DFT results

- Si2N2O, N primary knock-on atom (PKA), sinoite structure, axes c < b < a, bonded to 3 Si, 200-atom cell at 0 K, kicked along [-0.36 -1 0.1], 69° from pointing at a bonded neighbour, on a line that passes 0.2 Å from the O atom 4.1 Å ahead, one trajectory after a recoil of 17.2 eV: r2SCAN molecular dynamics shortest O-Si interatomic distance in the supercell during the trajectory 1.57 Å, minimum Si–Si distance reached in the cell 2.67 Å